Ni2C (space group I4/mcm) | hybrid DFT (HSE06) (remark: doubtful) | theoretical band-gap energy 0.00 eV
AgCdInS3 (space group Cm), (010) slab, 4.1 Å thick | DFT (r2SCAN) | theoretical band-gap energy 1.96 eV
Y3Sc2AlN6 (space group C2/m), (010) slab, 14.7 Å thick | DFT (LDA) (remark: doubtful: it includes the strain energy of another functional's geometry) | surface energy σ 2.57 J m⁻²
Al6BAs7 (space group R3m), Si dopant on a B site, substitution level 1/4 | PET-OMat-S (machine-learned potential) | substitution energy E_sub -1.26 eV
TiNbSi4 (space group C2/m), (110) slab, 10.2 Å thick | MS-PBEl (remark: doubtful: it includes the strain energy of another functional's geometry) | surface energy σ 1.74 J m⁻²
TiAl2 (space group Cmmm), Sb dopant on a Ti site, substitution level 1/12 | HSE12s | DOS within ~0.4 eV of EF 0.362 states/eV per atom
Sc3ZrO (space group Pm-3m), neutral O vacancy, supercell size: 35 atoms, reference: pure elements | hybrid DFT (HSE06) (remark: doubtful: it includes the strain energy of another functional's geometry) | ΔEf 5.11 eV
Ca2Pd2In3 (space group C2/m), (110) slab, 8.0 Å thick | hybrid DFT (HSE06) | E_vac − EF 3.16 eV
KGaH2 (space group Cmcm), (001) slab, 18.0 Å thick | r2SCAN+D3(BJ)-ATM+SOC (remark: doubtful: the gap is so narrow that the bands may be crossed or inverted) | theoretical band-gap energy 0.08 eV
Ta2Co (space group I4/mcm), Fe dopant on a Co site, substitution level 1/8 | DFT (r2SCAN) | substitution energy E_sub 0.70 eV
Hf8Ni3Ge (space group P422) | DFT (r2SCAN) | mean atomic volume 18.1 A^3/atom
zinc-blende Si0.5Ge0.5, Zn dopant on a Si site, substitution level 1/27 | DFT (LDA) (remark: doubtful: the moment doesn't fit the electron count, so bands are partly filled on this k-mesh) | M_tot per cell 0.750 μB | largest atomic spin magnetic moment 0.085 μB
ordered YAs0.5Sb0.5 (space group P63/mmc), (11-20) slab, 10.4 Å thick | vdW-DF-cx (remark: doubtful: it includes the strain energy of another functional's geometry) | surface energy σ 1.37 J m⁻²
Ag25Ge2 (space group I4/mmm), middle dopant–dopant configuration | hybrid DFT (HSE06) (remark: doubtful: it includes the strain energy of another functional's geometry) | defect pairing energy (negative when pairing is favourable) 0.184 eV
VWMoMn (space group F-43m), neutral Mo vacancy, supercell size: 32 atoms, reference: pure elements | r2SCAN+rVV10 (remark: doubtful: the cells may be in different spin or electronic states, so their differences needn't come from the stated change) | ΔEf 1.92 eV
copper (Cu), substitutional Rh dopant, substitution level 1/27 | PBEsol+DMFT | largest screened d-shell local moment in the paramagnetic phase 0.052 μB | instantaneous d-shell moment (maximum over sites) 1.072 μB
TaGaOCl4 (space group C2) | r2SCAN+rVV10 | E_f -1.72 eV/atom
Cs6Na3Ir3O2Cl16 (space group P-1), far pair | DFT-PBEsol (remark: doubtful) | theoretical maximum gap around the Fermi energy 0.954 eV
MnAgIn2Se4 (space group I-42m) | MACE-MPA-0 (machine-learned potential) | mean atomic volume 29.0 A^3/atom
Pb3Sn2S3TeSe (space group Cm) | DFT-PBEsol | mean atomic volume 26.8 A^3/atom
SrAu8Ag3 (space group Cm) | DFT-PBEsol | DOS within ~0.4 eV of EF 0.243 states/eV per atom
Sc5CNCl7 (space group P1), closely spaced dopants | DFT (r2SCAN) (remark: doubtful: the reference from which the result counts may be unsound) | defect pairing energy (negative when pairing is favourable) 0.188 eV
Pd8AuIn2 (space group C2/m) | vdW-DF-cx (remark: doubtful: it includes the strain energy of another functional's geometry) | E_f -0.30 eV/atom
Sr4CaZn (space group P4/mmm) | DFT (r2SCAN) | DOS within ~0.2 eV of EF 1.135 states/eV per atom | Voigt–Reuss–Hill shear modulus 9.73 GPa | E_VRH 24.29 GPa | elastic stiffness constant C11 36.57 GPa | elastic stiffness constant C12 1.33 GPa | elastic stiffness constant C13 10.40 GPa